First-principles data

HSE06 ΔSCF run on Si(110)/SiO2/HfO2 stack, Hf atom (bonded to 6 O at 1.86 to 2.57 Å; 2.5 Å from the defect's centre; 2.2 Å into the amorphous HfO2 from the SiO2/HfO2 interface nearest the channel's lower face) at interstitial H (charge +1; 1.2 Å into the amorphous HfO2 from the SiO2/HfO2 interface nearest the channel's lower face) in a stack (remark: atoms' shifts narrowly missed their lab check; one small model of the interface; without the defect, a final state kept from drawing electrons into an empty level; a final state kept from drawing electrons into an empty level; the frozen core made Hf's shifts 21% too large in test molecules) finished: core-level Hf 4f binding-energy shift (relative to the same atom without the defect) = 0.48 eV
r2SCAN ΔSCF on HSE06 geometries run on HfO2 (monoclinic, (001) orientation) on SiO2 (amorphous), Hf atom (bonded to 6 O at 2.05 to 2.30 Å; 2.1 Å from the defect's centre; 4.1 Å into the monoclinic HfO2 from the interface) at an O vacancy (charge 0; 5.9 Å into the monoclinic HfO2 from the interface) in a stack (remark: atoms' shifts narrowly missed their lab check; one small model of the interface; the frozen core made Hf's shifts 21% too large in test molecules) finished: core-level Hf 4f binding-energy shift (relative to the mean line inside the monoclinic HfO2 without the defect) = -0.74 eV
r2SCAN ΔSCF run on m-HfO2, missing oxygen atom next to a strontium dopant on a hafnium site, charge 0, on the O site with 3 Hf at 2.04 to 2.14 Å, atom: Hf with 6 O at 2.02 to 2.15 Å, 2.3 Å from the defect (remark: such values missed their lab check, which had only other elements; the frozen core may make Hf's shifts 10 to 20% too large) finished: core-level Hf 4f binding-energy shift (relative to the perfect crystal) = 0.29 eV, initial-state part of the Hf 4f shift (relative to the perfect crystal) = 0.28 eV, final-state (screening) part of the Hf 4f shift (relative to the perfect crystal) = 0.01 eV
PBEsol ΔSCF on HSE06 geometries run on orthorhombic Hf0.5Zr0.5O2(100) on amorphous SiO2, Hf atom (bonded to 6 O at 1.93 to 2.52 Å; 2.4 Å from the defect's centre; 1.4 Å into the orthorhombic Hf0.5Zr0.5O2 from the interface) at an O vacancy (charge +2; 0.4 Å into the orthorhombic Hf0.5Zr0.5O2 from the interface) in a stack (remark: atoms' shifts narrowly missed their lab check; one small model of the interface; the alloy is an ordered stand-in; the frozen core made Hf's shifts 21% too large in test molecules; not converged with the cell's size) finished: core-level Hf 4f binding-energy shift (relative to the same atom without the defect) = 0.24 eV, initial-state part of the Hf 4f shift (relative to the same atom without the defect) = 0.27 eV
PBEsol ΔSCF on HSE06 geometries run on Si(001)/SiO2/Hf0.5Zr0.5O2 stack, Hf atom (bonded to 5 O at 1.91 to 2.21 Å and 1 H at 2.35 Å; bonded to the added H; 2.9 Å into the amorphous Hf0.5Zr0.5O2 from the SiO2/Hf0.5Zr0.5O2 interface nearest the channel's lower face) at interstitial H (charge -1; 4.7 Å into the amorphous Hf0.5Zr0.5O2 from the SiO2/Hf0.5Zr0.5O2 interface nearest the channel's lower face) in a stack (remark: atoms' shifts narrowly missed their lab check; one small model of the interface; a final state kept from drawing electrons into an empty level; the frozen core made Hf's shifts 21% too large in test molecules) finished: core-level Hf 4f binding-energy shift (relative to the mean line inside the amorphous Hf0.5Zr0.5O2 without the defect) = -0.07 eV, initial-state part of the Hf 4f shift (relative to the mean line inside the amorphous Hf0.5Zr0.5O2 without the defect) = -0.15 eV, final-state (screening) part of the Hf 4f shift (relative to the mean line inside the amorphous Hf0.5Zr0.5O2 without the defect) = 0.08 eV
r2SCAN ΔSCF run on metal-insulator-metal stack of monoclinic (010) HfO2 with (001) TiN electrodes and an additional oxygen dose of 7.5 × 10¹⁴ atoms/cm², Hf atom (bonded to 6 O at 1.94 to 2.23 Å; 2.9 Å from the defect's centre; 3.0 Å into the monoclinic HfO2(010) from the electrode's outer plane) at H on O's site (2.0 Å into the monoclinic HfO2(010) from the electrode's outer plane) in a stack (remark: atoms' shifts narrowly missed their lab check; one small model of the interface; includes a wider rearrangement of the stack; atoms move off their sites; the shift's zero is unsure by a few tenths of an eV; the frozen core made Hf's shifts 21% too large in test molecules) finished: core-level Hf 4f binding-energy shift (relative to the mean line 3 to 5.5 Å from the metal in the monoclinic HfO2(010) without the defect) = -0.18 eV
r2SCAN ΔSCF on HSE06+D3(BJ) geometries run on a-HfO2/1L-MoS2 heterostructure, Hf atom (bonded to 6 O at 1.96 to 2.30 Å; 1.9 Å from the defect's centre; 2.2 Å into the amorphous HfO2 from the interface) at an O vacancy (charge +2; 1.1 Å into the amorphous HfO2 from the interface) in a stack (remark: atoms' shifts narrowly missed their lab check; one small model of the interface; the defect has rebonded away from its first site; the frozen core made Hf's shifts 21% too large in test molecules) finished: core-level Hf 4f binding-energy shift (relative to the same atom without the defect) = 0.92 eV